DFT results

WMoS4, sheet, +2% uniaxial strain along a shortest lattice vector, other dimensions held; AM05; theoretical band gap 1.69 eV